{"formula": "PbSi3C2Ge2", "sg": "Fmm2, no. 42", "xc": "MS2", "DOS within ~0.4 eV of E_F [states/eV per atom]": 0.266}
{"formula": "Y2ZnAl", "sg": "Amm2, no. 38", "case": "neutral Zn vacancy (VZn), 24-atom cell", "xc": "GGA-PBEsol", "DOS within ~0.4 eV of E_F [states/eV per atom]": 1.050}
{"formula": "YbCr2Si2", "sg": "I4/mmm, no. 139", "case": "Lu-for-Yb substitution (LuYb), 1 in 5", "xc": "optB86b-vdW", "remark": "4f moments left out", "DOS within ~0.4 eV of E_F [states/eV per atom]": 0.881, "spin polarization ratio near the Fermi energy [%]": 16.31, "cell spin magnetic moment [μB]": 2.274, "largest local spin magnetic moment μ_spin [μB]": 0.237}
{"formula": "Ir2B3", "sg": "P63/mmc", "case": "neutral O interstitial, 70-atom cell", "xc": "r²SCAN", "remark": "doubtful: the cells may differ in a second way, such as a distortion that only some of them made, so their differences needn't come from the stated change", "DOS within ~0.4 eV of E_F [states/eV per atom]": 0.190}